Mo₂SSe₂Te in Cm, No. 8, at p = 4 GPa; MACE-MPA-0+D3(BJ) (machine-learned potential); atomic volume: 19.3 Å3/atom
zinc-blende mercury telluride; WC; speed of sound (longitudinal, polycrystalline): 2.767 km s⁻¹; speed of sound (shear waves, polycrystal): 1.321 km s⁻¹; Debye temperature from elastic constants: 135.8 K [experimental value: longitudinal speed of sound 2.76 km/s (298 K), Debye temperature 142.8 K (from elastic constants, limit T to 0 K)]